DFT results

Q: What does HSE06 on a learned potential's paths give for Cu diffusion via vacancies in trippkeite copper(II) metaarsenite (ion charge: 2, path: the easiest)?
A: The Em is 1.02 eV.

Task: estimate the HSE06 on a learned potential's paths result for Ir diffusion via vacancies in orthorhombic Ir2S3 (iridium(III) sulfide) in Pbcn, orthorhombic (ion charge: 3, path: the easiest).
Answer: Em 3.51 eV

Q: What does DFT-HSE06 give for N migration by the interstitial mechanism in SiC (4H, charge 0, unpaired electrons: 1) (remark: this method missed its lab check)?
A: The migration barrier in the (0 0 1) plane is 2.57 eV.

Q: What does DFT-r2SCAN give for diffusion of the N_P-V_P complex in zinc-blende indium phosphide (q=+1)?
A: The three-dimensional migration energy is 2.51 eV and the highest saddle-point energy for solute jumps is 2.51 eV.

Q: What does DFT-HSE06 give for Cl migration by the interstitial mechanism in WS2 in P63/mmc (bulk 2H, charge -1) (remark: r2SCAN's barrier changed by -0.32 eV from the smaller supercell to the larger, so it may not be converged in the cell's size)?
A: The migration barrier in the (0 0 1) plane is 1.50 eV.

Q: What does DFT-HSE06 give for Be_i diffusion in tetragonal tin monoxide (q=+2)?
A: The migration barrier in the (0 0 1) plane is 0.95 eV.

Q: What does RPA+ on r2SCAN's orbitals give for Ru_i diffusion in zinc-blende ZnS (q=+2) (remark: If the spin changes on the way, to 2 unpaired electrons, the barrier in r2SCAN in the smaller cell could be as low as 1.80 eV; If the spin changes on the way, to 4 unpaired electrons, the barrier in r2SCAN could be as low as 1.71 eV; If the spin changes on the way, to 4 unpaired electrons, the barrier in HSE06 could be as low as 1.87 eV; this method missed its lab check)?
A: The three-dimensional diffusion barrier is 2.54 eV.

Task: estimate the DFT-HSE06 result for Al_i diffusion in ordered zinc-blende InGaAs2 (q=+3).
Answer: migration barrier in the (0 0 1) plane 1.21 eV

Q: What does CCSD(T) embedded in RPA+ give for Al migration by the interstitial mechanism in GaN (wurtzite, charge +3) (remark: this method missed its lab check)?
A: The migration barrier in the (0 0 1) plane is 1.35 eV.

Q: What does r2SCAN on a learned potential's paths give for Ag diffusion via vacancies in tetragonal AgMg2AlS4 in I-42m, tetragonal (ion charge: 1, path: the easiest)?
A: The Em is 1.35 eV.

Task: estimate the DFT-r2SCAN result for H_i diffusion in zinc-blende boron arsenide (q=-1).
Answer: three-dimensional migration energy 1.00 eV

Q: What does DFT-HSE06 give for Br_i diffusion in rhombohedral lanthanum aluminate (q=-1)?
A: The three-dimensional migration energy is 1.34 eV.

Q: What does RPA+ on r2SCAN's orbitals give for Ag_i diffusion in zinc-blende gallium phosphide (q=+1)?
A: The three-dimensional diffusion barrier is 0.37 eV.

Task: estimate the RPA+ on r2SCAN's orbitals result for K_i diffusion in polar orthorhombic hafnium oxide (q=+1) (remark: this method missed its lab check).
Answer: ΔEm ([1 0 0] direction) 1.66 eV

Task: estimate the DFT-r2SCAN result for F migration by the interstitial mechanism in ZnTe (zinc-blende, charge -1) (remark: this method missed its lab check).
Answer: three-dimensional diffusion barrier 0.95 eV

Task: estimate the CCSD(T) embedded in RPA+ result for Pt_i diffusion in corundum alumina (q=0) (remark: r2SCAN's barrier changed by +0.32 eV from the smaller supercell to the larger, so it may not be converged in the cell's size; r2SCAN's value in the smaller cell, where this and the later corrections are taken, differs from the larger cell's by 0.31 eV; this method missed its lab check).
Answer: three-dimensional diffusion barrier 1.23 eV